K2NaMnH6 (Fm-3m) | DFT-r2SCAN | formation energy per atom -0.24 eV/atom
Ba2ZnIrO6 (R-3m) | DFT-r2SCAN | formation energy per atom -1.99 eV/atom
ZnScO (P3) | DFT-r2SCAN | formation energy per atom -2.23 eV/atom
TlFeO₂ (R32) | r2SCAN+U | formation energy per atom -1.35 eV/atom
InAlSnO5 (Pnnm) | r2SCAN+rVV10 | formation energy per atom -2.26 eV/atom
Y₉Sb₇O₂₄ (R3) | DFT-r2SCAN | formation energy per atom -2.72 eV/atom
O3-LiMoO₂ | r2SCANh | formation energy per atom -1.97 eV/atom
Mg₂Zn₂SiN₄ (Pbca) | DFT-r2SCAN | formation energy per atom -0.75 eV/atom
Li₂Zr₂TaN₅ (C2/m) | DFT-r2SCAN | formation energy per atom -1.50 eV/atom
Au2Ir2Te5 (P21/m) | r2SCAN+rVV10 | formation energy per atom -0.21 eV/atom
Rh₃Te₄ (R3̄), spin-unpolarized | r2SCAN+rVV10 | formation energy per atom -0.34 eV/atom
Ag2ZnSnS3 (I-42m) | r2SCAN+rVV10 | formation energy per atom -0.44 eV/atom
HfAlC (P4/nmm) | DFT-r2SCAN | formation energy per atom -0.62 eV/atom
LiFe3Mo2O8 (C2/m) | r2SCAN+U | formation energy per atom -1.85 eV/atom
Cu₂Cd₂O₅ (P2/c) | DFT-r2SCAN | formation energy per atom -0.96 eV/atom
MnCoIrSi (F4̄3m) | DFT-r2SCAN | formation energy per atom -0.57 eV/atom
La₂TiAu₄O₂ (Cmce), spin-unpolarized | DFT-r2SCAN | formation energy per atom -1.62 eV/atom
Ba₂ZnMoO₆ (R3̄m) | DFT-r2SCAN | formation energy per atom -2.56 eV/atom
Co₃MoTeO₈ (P2₁2₁2) | r2SCAN+U+rVV10 | formation energy per atom -1.40 eV/atom
Zr₃Mo₂Co₂Si₂ (P4/nmm) | DFT-r2SCAN | formation energy per atom -0.48 eV/atom
Mg₃RuO₅ (P2₁/m) | DFT-r2SCAN | formation energy per atom -2.34 eV/atom
Si₈C₇ONH (R3m) | DFT-r2SCAN | formation energy per atom -0.57 eV/atom
ZrIBr (P31m) | DFT-r2SCAN | formation energy per atom -1.20 eV/atom
Rb₂SrBeH₆ (Cmc2₁) | DFT-r2SCAN | formation energy per atom -0.36 eV/atom
LiAlH₄ (Pnma) | DFT-r2SCAN | formation energy per atom -0.17 eV/atom; vs experiment: LiAlH4 (P21/c): formation enthalpy -116.3 kJ/mol (298.15 K)
Fe₄Al₂O₉ (P3̄c1) | DFT-HSE06 | formation energy per atom -2.19 eV/atom
BiAl2Se5 (P-1) | r2SCAN+rVV10 | formation energy per atom -0.67 eV/atom
PdRuO₂ (P2₁/m) | DFT-r2SCAN | formation energy per atom -0.73 eV/atom
Ta2MoN5 (C2), no spin | DFT-r2SCAN | formation energy per atom -0.94 eV/atom
ScAg₃Sb₂ (P4mm) | r2SCAN+rVV10 | formation energy per atom -0.33 eV/atom
Be₂SiON₂ (Pmc2₁) | DFT-r2SCAN | formation energy per atom -1.90 eV/atom
InGeO (P2₁/m) | DFT-r2SCAN | formation energy per atom -1.01 eV/atom